DFT results

Hf4InC2Sb (space group P-6m2), (11-20)-oriented surface, 6.7 Å slab; r2SCAN+SOC; computed energy gap 0.00 eV
SnGe3Si10 (space group Cm), P dopant on a Ge site (site 1 of 3), 1-in-6 replacement; r²SCAN; unit-cell parameter a 27.92 angstrom; lattice constant b 3.947 angstrom; length of lattice vector c 5.515 angstrom; ⟨dNN⟩ (dopant site, 4-fold coordination) 2.352 angstrom; change in average atomic volume -1.228 %
Fe2Co (space group I4/mmm), neutral Fe vacancy, 27-site supercell; r²SCAN (remark: doubtful); net μ_spin per cell 63.32 μB
NbSn2S4Se2 (space group C2/m), neutral S vacancy (next to 3 Sn), 27-site supercell; rVV10; density of states within about 0.4 eV of the Fermi energy 0.289 states/eV per atom